Computed values

Si2SnGe [Pm] was studied in PBEsol, where its E_mix (ref. SiGe and SiSn, both Pm) equals -3.232 meV per atom.